First-principles data

At the r2SCAN on HSE06 geometries level, B on the Si site complexed with Mg on the Si site in 4H-silicon carbide (4H polytype, charge 0, spin 3/2, on the quasi-cubic site of Si and the quasi-cubic site of Si, about C1 symmetry, nucleus: C with 1 B at 1.77 Å and 3 Si at 1.89 to 1.90 Å, 2.62 Å from the atom with the most spin) (remark: the ground state is unsure; in a test radical the isotropic part was over 25% off the all-electron value) shows an isotropic ¹³C hyperfine coupling a of 20.3 MHz and an axial ¹³C hyperfine coupling b (A∥ = a + 2b) of 3.42 MHz.
At the HSE level, Ni on C's site in C (space group Fd-3m) (charge +1, spin 1/2, about C2v symmetry, nucleus: C with 4 C at 1.52 to 1.55 Å, 3.91 Å from the atom with the most spin, mean of 2 alike) shows an isotropic ¹³C hyperfine coupling a of 23.7 MHz, an axial ¹³C hyperfine coupling b (A∥ = a + 2b) of 4.06 MHz, a net spin on the atom (in its Voronoi cell) of 0.030 electrons, a net s spin on the atom (in its PAW sphere) of 0.004 electrons and a net p spin on the atom (in its PAW sphere) of 0.019 electrons.